Computed values

O adatom on clean Co(0001), 1.19 adsorbates per nm² | RPBE (remark: the same calculation in r2SCAN+rVV10 missed its lab check) | adsorption energy, negative when adsorption is favourable: -5.20 eV | Ead referenced to 0.5 O₂: -2.29 eV
(0001) surface of β-Si₃N₄ with 6.0 NH₂ nm⁻² and 6.0 NH nm⁻², etch step (*N)2(*NH)Si(NH2) + HF(g) + NH3(g) → (*N)(*NH)SiF(NH2) + *NH + NH3(g) (HF breaking the Si-N back bond (to *N), with NH3 as the proton's relay), surface area of 1.50 nm² per cell | HSE06-D3(BJ)//r²SCAN+rVV10 (remark: r2SCAN+rVV10 missed its lab check on barriers) | energy barrier from the adsorbed state: 1.85 eV | ΔETS (relative to the separated reactants): 0.68 eV